Computed values

* hexagonal ordered GaSb0.5As0.5 [P-6m2]: DFT-PBEsol volume 21.1 Å³ per atom
* tetragonal WIr4 [I4/m]: DFT-PBEsol volume 14.3 Å³ per atom
* rhombohedral SbTiO3 [R3m]: DFT-PBEsol density of states within about 0.2 eV of the Fermi level 0.598 states/eV per atom, spin polarisation near the Fermi level 69.18 %, largest spin moment on one atom 0.676 μB
* orthorhombic NdS3 [Cmcm]: HSE06+D3(BJ) largest spin moment on one atom 2.836 μB
* cubic Ag7Cd [Fm-3m]: DFT (r2SCAN) volume 17.6 Å³ per atom
* tetragonal PbPd6Bi [P4/mmm]: DFT-PBEsol volume 16.6 Å³ per atom
* Pu2Co [P-62m], +2.4% biaxial strain in the (0001) plane: DFT (r2SCAN) (remark: doubtful: it relaxed to a cell whose proportions differ from the given one's by over 8%) density of states within about 0.2 eV of the Fermi level 2.260 states/eV per atom, spin polarisation near the Fermi level 65.69 %, largest spin moment on one atom 5.003 μB, energy relative to the unstrained cell 2.587 meV/atom, mean in-plane stress, positive in tension 0.687 GPa
* hexagonal MgAuSb [P63/mmc]: PET-OMat-S (machine-learned potential) (remark: without LO-TO splitting) highest zone-center phonon frequency 166 cm⁻¹